DFT results

Compound & Symmetry & Method & Enthalpy of formation [eV/atom] \\
\hline
LaPtGe₂Si & I4mm & r²SCAN+SOC & -0.82 \\